Simulation summary

PET-MAD-S 1.6 (machine-learned potential) predicts that K$_6$ZnTe$_4$ (#186) has a V/N of 38.8 Å3/atom.
PBEsol gives ZrSiO$_4$ (#216) a calculated smallest direct gap of 5.045 eV.
r2SCAN+rVV10 gives Zn4SO7 (F-43m) a density of electronic states g(E) within roughly 0.4 eV on either side of the Fermi level of 0.099 states/eV per atom.
PBE predicts that spinel ZnIn2O4 (Fd-3m) (-1.2% uniaxial strain along [001]) has a calculated density of 6.449 g/cm3, a mean NN distance of 2.095 angstrom, a distance from zinc to the closest atom in its first coordination shell of 2.054 angstrom, a distance from Zn to its farthest first-shell neighbor of 2.054 angstrom and a mean transverse strain ε$_{trans}$ of 0.426 %.
PET-MAD-S 1.6 (machine-learned potential) predicts that Sc4In3YN8 (Pm) (+1.6% biaxial strain in the (001) plane) has a V/N of 12.5 Å3/atom.
PBEsol predicts that Pb$_2$FeTaO$_6$ (#123) (remark: not the ground state) has a V/N of 12.5 Å3/atom.
LAK gives Ir$_4$Cd (#166) ((0001) plane strained biaxially by -1.5%) a density of electronic states g(E) within roughly 0.2 eV on either side of the Fermi level of 0.845 states/eV per atom.
PBE gives Bi2O2S (I4/mmm) a C$_{11}$ of 159.3 GPa, a C$_{12}$ of 67.36 GPa, a C$_{13}$ of 37.83 GPa, a C$_{33}$ of 130.8 GPa and a C$_{44}$ of -3.70 GPa.